Calculated properties

We ran r²SCAN on ScTiAs2 (space group R-3m) and found that its net moment is 0.10 μB per atom.

When CaPtAl9 (space group P63/mmc) is calculated with r²SCAN, the width of hyperbolic range is 0.00 eV and the mean interband ε2 from 800 to 2500 nm is 56.

When the Mössbauer hyperfine parameters of 99Ru in VWRuPt (space group Pmmm) is calculated with r²SCAN, the isomer shift against Ru metal (Ru) is -0.04 mm/s, the quadrupole coupling (Ru) is 0.09 mm/s, the field gradient Vzz (Ru) is 1.16 ×10²¹ V/m² and the field gradient's asymmetry (Ru) is 0.81.

When PtAu3Bi6 (space group P21/c) is calculated with r2SCAN+rVV10, the states at the Fermi level per eV per atom of its element (Pt 5d) is 0.21, the states at the Fermi level per eV per atom of its element (Au 5d) is 0.096, the states at the Fermi level per eV per atom of its element (Bi 6s) is 0.035 and the states at the Fermi level per eV per atom of its element (Bi 6p) is 0.48.

When Ca2LaMg (space group P4mm) is calculated with r²SCAN, the magnetisation is 0.10 T and the spin polarisation at Fermi level is 22 %.

We ran HSE on NaTlTeCl6 (space group P-31c) and found that its calculated least direct gap is 3.09 eV, its calculated band gap with spin-orbit coupling is 2.61 eV and its calculated least direct gap with spin-orbit coupling is 2.61 eV.

We ran r²SCAN on Ba4Mg3In2 (space group C2/m) and found that its magnetisation is 0.017 T and its spin polarisation at Fermi level is -3 %.

When KFeSeS (space group C2) is calculated with r2SCAN+rVV10 shifted to the HSE06 gap, the refractive index at long wavelengths is 2.37, the electronic permittivity is 5.64, the refractive index at 589 nm is 2.72, the birefringence at long wavelengths is 0.267, the birefringence at 589 nm is 0.404 and the onset of direct absorption at 1 per μm is 2.36 eV.